fcc Pt(110)/trigonal CaI2(0001) junction / r²SCAN+rVV10 / shortest distance across 2.63 Å / interface dipole 1.15 eV
cubic SrS(100) covered by D022 NbGa3(001) / r²SCAN+rVV10 with HSE06 band edges (remark: this method failed a lab check: a barrier's change between two metals on one substrate) / electron barrier 1.05 eV / hole barrier 2.36 eV
Pb/InAs(001) stack / r²SCAN with HSE06 band edges (remark: this method failed a lab check: a barrier's change between two contacts on one III–V crystal; this method failed a lab check: a barrier's change between two nitrides or other such compounds on Si or Ge) / electron barrier -0.166 eV / hole barrier 0.415 eV
hexagonal Ru(10-10)/rhombohedral InF3(10-14) junction / r²SCAN+rVV10 / shortest distance across 2.01 Å / interface dipole -2.45 eV
DyNi2Si2 (I4/mmm) / DFT (r2SCAN) / formation energy -0.89 eV per atom
orthorhombic Y2IrTaO7 (Imma) / DFT (r2SCAN) / formation energy -2.94 eV per atom
cubic CaS(100)/α-GaGeTe(0001) junction / r²SCAN+rVV10 / work of separation 0.261 J/m² / shortest distance across 3.60 Å / interface dipole -0.176 eV
hexagonal Ti2Si (P6222) / DFT (r2SCAN) / density 4.41 g/cm³ / energy above competing phases 19 meV/atom / cohesive energy 5.37 eV/atom / states at Fermi level 0.46 per eV per atom
rhombohedral CaCN2(01-12)/rhombohedral ZnPdF6(01-12) junction / r²SCAN+rVV10 / work of separation 0.872 J/m² / shortest distance across 2.09 Å / interface dipole -2.97 eV
interface of Cd0.3125Zn0.6875Se with Mg0.75Zn0.25Se on Zn0.75Cd0.25Se(001) / HSE06 with spin–orbit coupling / electron barrier from the first layer into the second 0.570 eV / hole barrier from the first layer into the second 0.653 eV / computed first layer's gap 1.91 eV / computed second layer's gap 3.13 eV
rock-salt NiO(100)/cubic Si(100) junction / r²SCAN+rVV10 / shortest distance across 1.73 Å / interface dipole -1.11 eV
Pu2C3-type Y2C3 / DFT (r2SCAN) / mass that the first step takes up as Mg 39.0 %